Simulation summary

HISS run on extra oxygen atom in an interstitial position near the boundary between Al2O3 (amorphous) and In2O3(001) (bixbyite), 7.5 Å into the bixbyite In2O3 from interface 1, bonded to 1 In + 2 O at charge +2, bonded to 4 In at charge -2 (remark: one site in one model; a metastable level in HSE06; the defect moves or rebonds away from this site; its depth differs with its charge; the same calculation in HSE06 missed its lab check) finished: position of the 0/-1 defect level above the bixbyite In2O3 valence band maximum = 3.52 eV, position of the -1/-2 defect level above the bixbyite In2O3 valence band maximum = 2.40 eV